Computed values

r²SCAN gives an O atom (bonded to 1 In, 1 Ga and 2 Zn; 2.79 Å from the defect) at an O vacancy (charge 0; the missing O was bonded to 2 In and 2 Ga; nearest metals In at 1.6 Å, Ga at 2.0 Å, Ga at 2.4 Å, In at 2.6 Å and Zn at 2.9 Å) in InGaZnO4 in the amorphous phase (remark: not checked against measurements; a learned potential made the glass; with the core hole its sign may differ) an initial-state O 1s core-level binding energy shift relative to the O average in the defect-free film of -0.47 eV and an initial-state chemical shift of the O 1s XPS binding energy from the same atom's defect-free value of 0.26 eV.